Calculated properties

dissociation of adsorbed AlHI2 into adsorbed AlI2 and H on the Al/Ni-terminated NiAl(110) surface by r2SCAN+rVV10//rev-vdW-DF2 (remark: this method puts whole depositions too far uphill) => surface reaction energy ΔE, each adsorbate in its own cell -0.15 eV